At the optB88-vdW//rev-vdW-DF2 level, scission of surface-bound SiH3SiHSiH3 into surface-bound SiH3SiH and SiH3 on the Co/Si termination of CoSi2(110) (remark: not checked against measurements; an adsorbate has partly split) shows a ΔE_rxn (species adsorbed separately) of -0.52 eV. At the rev-vdW-DF2//r²SCAN+rVV10 level, the etch step PF3(g) → F (on 1 Zr) + PF2 (on 1 O and 2 Zr) (PF3 breaking its P-F bond) on pristine monoclinic ZrO2(-111) (simulation cell of 1.33 nm²) (remark: not checked against measurements; the path starts from an adduct; the saddle covers only a later part of the step) shows an activation barrier relative to the adsorbed reactants of 0.05 eV, a barrier height relative to the separated reactants of -1.21 eV and a ΔE‡_overall (maximum of Ej − Ei with state j after state i) of 0.05 eV. At the PBE0-D3(BJ)/SMD//B3LYP-D4 level, the aqueous cleavage of the Si-O bond of Si(OH)3-OSiF3 (a cluster model of SiO2) by H3PO4 (3 further explicit waters, etchant at 1 mol/L, associative path) (remark: this method missed its lab check; the change with temperature is unreliable) shows a lg(k/s⁻¹) per bond from Eyring theory at 80 °C and c(etchant) = 1 mol/L of 1.5 and a lg(k/s⁻¹) per bond from Eyring theory at 160 °C and c(etchant) = 1 mol/L of 1.5. According to B2GP-PLYP-D3(BJ)//ωB97X-D3(BJ), the gas-phase dissociative electron attachment e⁻ + GeOI → GeO⁻ + I (remark: not checked against measurements) has a thermochemical threshold Eth(0 K) of 0.01 eV. At the PBE0-D3(BJ) level, the gas-phase reaction TiCl → Ti + Cl shows a reactant Ti-Cl distance to the leaving group of 2.249 angstrom, a total Wiberg-Mayer bond index to the leaving ligand of 0.84, a relaxed force constant (1/compliance constant) of the scissile bond of 199 N/m, a Q_Bader(L), L = leaving ligand, reactant geometry of -0.72 e and an electronic dissociation energy to unrelaxed fragments of 462 kJ/mol. At the r²SCAN+rVV10 level, HfCl4 on the bare rhenium (0001) surface (undissociated, 0.95 molecules/nm²) shows an adsorbate net charge from Bader analysis of -0.59 e and a change in work function on adsorption (ΔΦ) of -0.47 eV. According to RPBE ΔSCF on r²SCAN+rVV10 geometries, a C atom (in C4MoO4; bonded to O and Mo; one of 3 alike) of reacted Mo(CO)6 (split into C4MoO4 (on Ir) and 2 × CO (on Ir)) on clean Ir(111) (adsorption density 0.98 nm⁻²) (remark: not checked against measurements; other products may be lower) has a C 1s core-level shift (work function of the adsorbate-free surface added) with respect to C bound to O and Mo in gaseous molybdenum hexacarbonyl of -2.30 eV. At the DFT-r2SCAN level, an O atom (bonded to 3 Ga; 3.56 Å from the defect) at interstitial H (charge -1; as a hydroxyl; nearest metals Ga at 2.4 Å, Ga at 2.4 Å, Ga at 2.5 Å, Ga at 2.5 Å and Ga at 2.6 Å) in amorphous oxide of Ga and Zn in the atomic ratio 2:1 (remark: such values missed their lab check; a learned potential made the glass; metals trap two of the electrons, and in HSE06 such forms are almost never as stable as charge +1; the sign means little, as η is near 1) shows an electric quadrupole coupling constant C_Q of the O-17 nucleus of 4.85 MHz and a η (EFG) of 0.92. At the HSE06 (partly with r²SCAN force constants) + T-matrix and Boltzmann transport level, Sb incorporated on the C sublattice in 3C-silicon carbide (defects of charge +1, ignoring scattering from mobile carriers) (remark: the same calculation in r2SCAN missed its lab check on dopants that give free carriers; the defect's scattering is probably a little low; may not be converged in the phonon mesh) shows a lattice contribution to the thermal conductivity at 300 K with 1 × 10¹⁷ defects per cm³ of 535 W/mK, a phonon heat conductivity for 1 × 10¹⁸ defects per cubic centimetre at 300 K of 498 W/mK, a phononic thermal conductivity at 300 K with 1 × 10¹⁹ defects per cubic centimetre of 383 W/mK and a 300 K lattice thermal conductivity at a defect density of 1E20 cm-3 of 184 W/mK. According to r²SCAN molecular dynamics, one impact of a neutral 15 eV He atom on clean W(100) (normally incident, aimed 0.93 Å from a top-layer W atom and 1.44 Å from one 1.5 Å deep, substrate temperature 0 K, depths relative to the highest substrate atom, negative above it) (remark: one trajectory, not a mean) has a slab kinetic energy at 16.4 fs of 0.36 eV, a slab kinetic energy at 19.4 fs of 0.41 eV, a slab kinetic energy at 32.8 fs of 0.94 eV, a slab kinetic energy at 40.3 fs of 1.23 eV, a slab kinetic energy at 49.6 fs of 1.42 eV and a slab kinetic energy at 60.2 fs of 1.03 eV. At the HSE06 ΔSCF on r²SCAN+rVV10 geometries level, a Cl atom (in BCl2; bonded to B) of reacted BCl3 (split into BCl2 (on O and Zn) and Cl (on Ga)) on bare amorphous InGaZnO4 (coverage 0.86 per nm²) (remark: its lab check passed, but had no case like this; one small patch, and a learned potential made the glass; other products may be lower) shows a Cl 2p3/2 binding energy (referenced to the vacuum level of the adsorbate-free surface, calibrated to one measured line) of 205.96 eV. At the r²SCAN+rVV10 level, the reaction [C4H7O]* + Mo(NtBu)2(NMe2)2 → NMe2* + [C4H7O]Mo(NtBu)2(NMe2)* (Mo(NtBu)2(NMe2)2 = bis(tert-butylimido)bis(dimethylamido)molybdenum) at a full inhibitor layer of butanal (bound by butanal → C4H7O* + ½ H2; 5.6 per nm²) on bare TiN(100) (1.78 nm² cell) (remark: not checked against measurements; from a constrained structure, not a true saddle; its electronic state is in doubt) shows an activation energy from the adsorbed state of 5.72 eV.